First-principles data

amorphous HfO2 between TiN(001) electrodes, Ti atom (bonded to 1 H at 1.77 Å and 6 N at 2.11 to 2.17 Å; bonded to the added H; 2.1 Å into the electrode from the electrode's outer plane) at interstitial H (3.2 Å into the electrode from the electrode's outer plane) in a stack / r2SCAN ΔSCF (remark: atoms' shifts narrowly missed their lab check; one small model of the interface; the stack has a lower, rebuilt form) / ΔBE (Ti 2p, same atom, with defect minus without) -0.05 eV
a-HfO2/a-SiO2 MIM structure (TiN(001) electrodes, added O dose of 1.7 × 10¹⁴ atoms/cm²), Ti atom (bonded to 5 N at 2.05 to 2.13 Å; 2.2 Å from the defect's centre; 4.2 Å into the electrode from the electrode's outer plane against the amorphous HfO2) at an N vacancy (4.2 Å into the electrode from the electrode's outer plane against the amorphous HfO2) in a stack / LAK ΔSCF on r2SCAN geometries (remark: atoms' shifts narrowly missed their lab check; one small model of the interface; the stack has a lower, rebuilt form) / ΔBE (Ti 2p, same atom, with defect minus without) -0.27 eV
tetragonal strontium titanium trioxide (I4/mcm), point defect Mo_{Ti}, charge +2, atom: Ti with 6 O at 1.93 to 1.98 Å, 5.5 Å from the defect / r2SCAN ΔSCF (remark: such values missed their lab check, which had only other elements) / ΔEB(Ti 2p) relative to the perfect crystal 0.06 eV / Ti 2p initial-state CLS vs. defect-free bulk 0.04 eV / final-state contribution to the Ti 2p core-level shift relative to the perfect crystal 0.02 eV
amorphous HfO2 film with Ti3AlC(001) top and bottom electrodes, Ti atom (bonded to 1 H at 1.96 Å, 1 O at 2.04 Å, 1 C at 2.12 Å and 3 Al at 2.73 to 3.21 Å; bonded to the added H; in the electrode's outer plane) at interstitial H (0.9 Å outside the electrode's outer plane) in a stack / PBEsol ΔSCF on r2SCAN geometries (remark: atoms' shifts narrowly missed their lab check; one small model of the interface; the stack's own moments are left out) / ΔBE (Ti 2p, same atom, with defect minus without) -0.04 eV / contribution of initial-state effects to the titanium 2p XPS shift compared with the same atom without the defect -0.08 eV / final-state term of ΔEB(Ti 2p) relative to the same atom in the defect-free model 0.04 eV
monoclinic hafnium(IV) oxide, Ti_{Hf}–N_{i} pair, charge -1, on the O site with 3 Hf at 2.04 to 2.14 Å, atom: Ti with 7 O at 1.94 to 2.50 Å and 1 N at 1.98 Å, part of the defect / PBEsol ΔSCF on r2SCAN geometries (remark: such values missed their lab check, which had only other elements) / Ti 2p binding energy minus that of titanium substituting for hafnium in charge state 0 -0.97 eV
4H-SiC (P63mc), O on C's site next to Ti on Si's site, 4H polytype, charge +2, on the C site with 4 Si at 1.88 to 1.90 Å and the Si site with 4 C at 1.88 to 1.89 Å, atom: Ti with 3 C at 1.97 to 2.01 Å and 1 O at 2.05 Å, part of the defect / r2SCAN ΔSCF (remark: such values missed their lab check, which had only other elements) / Ti 2p binding energy minus that of titanium substituting for silicon in charge state 0 1.41 eV / Ti 2p BE shift due to initial-state effects, relative to the Ti-on-Si defect at q = 0 1.55 eV / Ti 2p XPS shift due to final-state effects (referenced to titanium substituting for silicon in the 0 charge state) -0.14 eV
beta-trisilicon tetranitride (P63/m), Si_{N}–Ti_{Si} pair, charge +1, on the N site with 3 Si at 1.73 Å, atom: Ti with 4 N at 1.86 to 2.50 Å and 1 Si at 2.43 Å, part of the defect / r2SCAN ΔSCF (remark: such values missed their lab check, which had only other elements; less sure, as charge may have moved towards the hole) / Ti 2p binding energy minus that of titanium substituting for silicon in charge state 0 -0.33 eV / Ti 2p XPS shift due to final-state effects (referenced to titanium substituting for silicon in the 0 charge state) -0.18 eV